{"compound": "bare Cu(111) surface", "system": "reaction [C5H7N2]* + Ru(tmm)(CO)3 → [C5H7N2]Ru(tmm)(CO)2* + CO (Ru(tmm)(CO)3 = tricarbonyl(trimethylenemethane)ruthenium) at a full inhibitor layer of 1,3-dimethylimidazol-2-ylidene (bound by IMe → C5H7N2* + ½ H2; 3.4 per nm²), 1.48 nm² surface unit cell", "method": "optB88-vdW//r²SCAN+rVV10", "remark": "not checked against measurements; from a constrained structure, not a true saddle", "transition-state energy (relative to the separated reactants) [eV]": 3.54, "activation barrier (from the adsorbed state) [eV]": 4.16}
{"compound": "clean monoclinic HfO2(-111) slab", "system": "F atom (bonded to 2 Hf of the surface) of reacted XeF2 (split into Xe (on Hf) and 2 × F (on Hf)), coverage 0.76 × 10¹⁴ cm⁻²", "method": "r²SCAN ΔSCF on r²SCAN+rVV10 geometries", "remark": "its lab check passed, but had no case like this; other products may be lower", "core-level F 1s binding energy (from the vacuum level of the adsorbate-free surface, calibrated to one measured line) [eV]": 690.26}
{"compound": "alpha-quartz SiO2", "space_group": "P3221", "system": "F(O) defect, C1 geometry, q = -1", "method": "PBEsol at r²SCAN's lattice", "bond length F-Si (at the defect) [Å]": 1.716}
{"compound": "the gas-phase dissociation W(vinyl)Cl5⁻ → W(vinyl)Cl4⁻ + Cl", "method": "ωB97M-V//ωB97X-D3(BJ)", "remark": "not checked against measurements; far from the other functionals", "dissociation energy at 0 K [eV]": 2.63}
{"compound": "amorphous mixed oxide of indium, gallium and zinc in the atomic proportions 3:1:2", "system": "O atom (bonded to 2 In, 1 Ga and 1 Zn; 3.12 Å from the defect) at interstitial H (charge +1; as a hydroxyl; nearest metals In at 2.6 Å, In at 2.7 Å, Ga at 2.9 Å, In at 3.0 Å and Ga at 3.1 Å)", "method": "r²SCAN", "remark": "such values missed their lab check; a learned potential made the glass", "quadrupole coupling C_Q of ¹⁷O [MHz]": 1.53, "field-gradient asymmetry η": 0.56}
{"compound": "amorphous InGaZnO4 of low density (4.75 g/cm³)", "system": "Ga atom (bonded to 4 O; 3.73 Å from the defect) at interstitial H (charge -1; as a hydroxyl; nearest metals Ga at 2.4 Å, Ga at 2.5 Å, Zn at 2.5 Å, Zn at 3.2 Å and In at 3.4 Å)", "method": "LAK on r²SCAN geometries", "remark": "such values missed their lab check; a learned potential made the glass; metals trap two of the electrons, and in HSE06 such forms are almost never as stable as charge +1; includes a lasting rearrangement of the glass", "quadrupole coupling C_Q of ⁷¹Ga [MHz]": 18.0}
{"compound": "Mo(110), with half a layer of O in threefold hollows (2×1)", "system": "reaction Ru(dmbd)(CO)3 → Ru(dmbd)(CO)2* + CO* (Ru(dmbd)(CO)3 = tricarbonyl(2,3-dimethylbutadiene)ruthenium), 1.12 nm² cell", "method": "optB88-vdW//r²SCAN+rVV10", "remark": "r2SCAN+rVV10 missed its lab check on barriers", "transition-state energy (relative to the separated reactants) [eV]": -1.73}
{"compound": "bare a-Al2O3", "system": "surface O atom (bonded to H and 2 Al; level with the adsorbate-free surface's top heavy atom) beside reacted HCl (split into Cl (on Al) and H (on O)), coverage 0.90 × 10¹⁴ cm⁻²", "method": "HSE06 ΔSCF on r²SCAN+rVV10 geometries", "remark": "its lab check passed, but had no case like this; one small patch, and a learned potential made the glass; other products may be lower", "core-level O 1s binding energy (from the vacuum level of the adsorbate-free surface, calibrated to one measured line) [eV]": 538.99, "core-level O 1s binding-energy shift (relative to the substrate's own line) [eV]": 2.16}
{"compound": "RuAl", "space_group": "Pm-3m", "system": "freestanding 0.75-nm-thick (100)-oriented thin film, 5-atomic-layer slab, Al termination on both surfaces, ordered F overlayer adsorbed on the upper one at a coverage of 5.6 atoms/nm², 300 K, current ∥ [011]", "method": "RPBE on rescaled r²SCAN geometries", "remark": "not checked against measurements", "ballistic conductance per width (Fermi level shifted by -0.2 eV) [G₀/nm]": 8.18, "ballistic conductance per width (Fermi level shifted by -0.1 eV) [G₀/nm]": 7.33, "ballistic conductance per width (Fermi level shifted by +0.1 eV) [G₀/nm]": 5.18, "ballistic conductance per width (Fermi level shifted by +0.2 eV) [G₀/nm]": 5.13}
{"compound": "β-Ga2O3", "system": "V(O)-N(O) associate, most stable geometry for each charge state", "method": "r²SCAN", "remark": "its two charges lie on unlike sites or axes; not checked against measurements", "transition level above valence band (+2/+1) [eV]": 0.69, "pressure coefficient of the transition level's height above the valence band (+2/+1) [meV/GPa]": 3, "pressure coefficient of the transition level's depth below the conduction band (+2/+1) [meV/GPa]": 42}
{"compound": "HfCl4 on unpassivated NiAl(110)", "system": "molecular adsorbate, areal density 1.08 nm⁻²", "method": "r²SCAN+rVV10", "shortest bond from adsorbate Cl to surface Al [Å]": 2.58, "shortest bond from adsorbate Hf to surface Ni [Å]": 2.39, "largest change in Hf-Cl bond length on adsorption [Å]": 0.155}
{"compound": "bare Ru(0001) surface", "system": "bis(cyclopentadienyl)ruthenium adsorbed on a full inhibitor layer of bis(dimethylamino)dimethylsilane (bound by SiMe2(NMe2)2 → SiC6H17N2* + ½ H2; 1.9 per nm²), less one molecule per cell,, 1.57 nm² surface unit cell", "method": "optB88-vdW//r²SCAN+rVV10", "remark": "not checked against measurements; it binds more strongly between the inhibitors", "molecular adsorption energy (negative if bound) [eV]": -1.16}
{"compound": "P42/nmc-phase ZrO2 with 6.25% Y and 3.12% Si cation substitution, compensated by vacancies on 1.56% of the O sites", "system": "zero stress, one Zr29Y2SiO63 special quasirandom structure (SQS)", "method": "r²SCAN+rVV10", "remark": "not checked against measurements", "shortest edge of the pseudocubic cell [Å]": 5.094, "middle edge of the pseudocubic cell [Å]": 5.115, "longest edge of the pseudocubic cell [Å]": 5.192}
{"compound": "Si-I", "system": "H(i)-C(Si) associate, most stable geometry for each charge state", "method": "r²SCAN", "relaxation volume (charge +1, Fermi level at the valence band top) [Å³]": -9.9, "relaxation volume (charge +1, Fermi level at the conduction band bottom) [Å³]": -12.7, "slope of the formation energy with tensile biaxial strain in the (001) plane (charge +1, Fermi level at the valence band top) [meV/%]": 76, "slope of the formation energy with tensile strain under uniaxial stress along [110] (charge +1, Fermi level at the valence band top, minimum over orientations) [meV/%]": -4, "slope of the formation energy with tensile strain under uniaxial stress along [110] (charge +1, Fermi level at the valence band top, maximum over orientations) [meV/%]": 75}
{"compound": "amorphous mixed oxide of indium, gallium and zinc in the atomic proportions 4:1:1", "system": "In atom (bonded to 6 O; 2.68 Å from the defect) at an O vacancy holding two H (charge +2; as one H on metal and a hydroxyl; the missing O was bonded to 4 In; nearest metals In at 2.1 Å, In at 2.2 Å, In at 2.3 Å, In at 2.7 Å and In at 3.6 Å)", "method": "r²SCAN", "remark": "such values missed their lab check, which had only other elements; a learned potential made the glass; includes a lasting rearrangement of the glass", "quadrupole coupling C_Q of ¹¹⁵In [MHz]": -180, "field-gradient asymmetry η": 0.36}
{"compound": "amorphous Si3N4 with 4.3 NH2 and 4.3 NH per nm²", "system": "reaction Ru(chd)(CO)3 → Ru(chd)(CO)2* + CO (Ru(chd)(CO)3 = tricarbonyl(1,3-cyclohexadiene)ruthenium), 1.16 nm² cell", "method": "rev-vdW-DF2//r²SCAN+rVV10", "remark": "r2SCAN+rVV10 missed its lab check on barriers; its edge-sharing tetrahedra may be unusually reactive; one patch of a glass that a learned potential made; the slab has a lower form", "activation barrier (from the adsorbed state) [eV]": 1.58, "transition-state energy (relative to the separated reactants) [eV]": 0.89}
{"compound": "monoclinic ZrO2", "space_group": "P21/c", "system": "interstitial Zr, charge +2, atom: Zr with 7 O at 2.12 to 2.48 Å and 2 Zr at 2.56 to 2.82 Å, part of the defect", "method": "r²SCAN ΔSCF", "remark": "such values missed their lab check, which had only other elements", "core-level Zr 3d binding-energy shift (relative to the perfect crystal) [eV]": -1.82, "initial-state part of the Zr 3d shift (relative to the perfect crystal) [eV]": -1.13, "final-state (screening) part of the Zr 3d shift (relative to the perfect crystal) [eV]": -0.69}
{"compound": "oxygen-vacancy–sulfur complex near the interface of an amorphous Al2O3 film on amorphous In3GaZn2O8", "system": "0.4 Å deep in a-In3GaZn2O8, measured from interface 1", "method": "HISS", "remark": "one site in one model; one charge is only metastable; the glass itself may hold the carrier; includes a wider rearrangement of the stack; the same calculation in HSE06 missed its lab check", "transition level above valence band of amorphous In3GaZn2O8 (+2/+1) [eV]": 3.59}
{"compound": "tetragonal perovskite BaTiO3", "system": "Zr(Ti) defect, each chemical potential set to the energy per atom of the pure element", "method": "r²SCAN with HSE06 band edges", "remark": "the perfect host is probably unstable at 0 K; not checked against measurements", "formation energy with Fermi level in mid gap [eV]": -0.79, "most stable charge with Fermi level in mid gap [e]": 0.00}
{"compound": "oxygen vacancy near the a-Al2O3/a-InGa3Zn2O8 interface", "system": "1.3 Å into the amorphous Al2O3 from interface 2, total charge +1, reaction: H in the O vacancy → the vacancy + H on a nearby anion", "method": "HISS", "remark": "one path at one site in one model; not checked against measurements", "forward barrier [eV]": 2.07, "reverse barrier [eV]": 0.96, "reaction energy (final less initial state) [eV]": 1.12}
{"compound": "SiC", "space_group": "P63mc", "system": "cleavage fracture on (0001) planes, 4H, interlayer spacing 1.89 Å at the cut, complementary Si- and C-terminated faces", "method": "r²SCAN", "remark": "may depend on the slab's thickness", "largest atomic magnetic moment (rigidly separated, far apart) [μB]": 0.45}
{"compound": "zinc-blende ZnSe", "space_group": "F-43m", "system": "Fe(Zn) defect", "method": "DD-RSH-CAM", "remark": "this method missed its lab check on levels", "zero phonon line (electron capture at charge +1) [eV]": 2.48, "relaxation energy (electron capture at charge +1) [eV]": 0.30, "mean phonon energy (electron capture at charge +1) [meV]": 27, "lower bound on the Huang Rhys factor (electron capture at charge +1)": 11.4, "classical barrier to nonradiative capture (electron capture at charge +1) [eV]": 3.91, "emission peak if radiative (electron capture at charge +1) [eV]": 2.18}